H6Mg3Mo [R-3] by r2SCAN shifted to the HSE06 gap → RI (long-wavelength limit) 2.85, ion-clamped dielectric constant 8.13, refractive index at 589 nm 3.51, birefringence in the long-wavelength limit 0.422, optical anisotropy Δn (589 nm) 1.472, direct absorption onset at α = 1 μm⁻¹ 1.92 eV
C4H8N12O6 [P2_1/c] by r2SCAN+rVV10 shifted to the HSE06 gap → RI (long-wavelength limit) 1.78, ion-clamped dielectric constant 3.16, refractive index at 589 nm 1.85, birefringence in the long-wavelength limit 0.504, optical anisotropy Δn (589 nm) 0.601, V-number 12
C12H8CuN4O2 [P2_1] by r2SCAN+rVV10 shifted to the HSE06 gap → RI (long-wavelength limit) 1.79, ion-clamped dielectric constant 3.21, refractive index at 589 nm 1.84, birefringence in the long-wavelength limit 0.272, optical anisotropy Δn (589 nm) 0.300, V-number 22
monoclinic ErO14P5 by r2SCAN shifted to the HSE06 gap → RI (long-wavelength limit) 1.60, ion-clamped dielectric constant 2.55, refractive index at 589 nm 1.61, birefringence in the long-wavelength limit 0.028, optical anisotropy Δn (589 nm) 0.029, V-number 82